Calculated properties

| crystal | space group | functional | relative shrinkage in the random-phase approximation (RPA) [%] |
|---|---|---|---|
| CsAgI2 | I4/mcm | derived from r2SCAN and from the RPA on the volume (on r2SCAN's orbitals) | 4.6 |